First-principles data

Task: estimate the r2SCAN result for LuGa2AlO6 (Cm).
Answer: mean atomic volume 11.4 Å3/atom